DFT results

According to DFT-PBEsol, Na2CaGeCl6 (R3) has a bulk modulus of 29 GPa.
According to DFT-PBEsol, tetragonal Fr₂CaH₄ (I4/mmm) has a bulk modulus of 17 GPa.
According to DFT-PBEsol, Be2ZnHgSe4 (I-4) has a bulk modulus of 68 GPa.
According to PET-OMat-S (machine-learned potential), Ag2HgGeS2Se2 (Fmm2) has a bulk modulus of 47 GPa.
According to DFT-PBEsol, orthorhombic VPd₅ (Cmmm) has a bulk modulus of 210 GPa.
At the DFT-PBEsol level, Al3PAs2 (I-4m2) shows a bulk modulus of 77 GPa.
According to DFT-r2SCAN, rhombohedral Sn₂Ge₅Pb (R3m) has a bulk modulus of 51 GPa.
According to rVV10, CuCN2 (P21/c) has a bulk modulus of 88 GPa.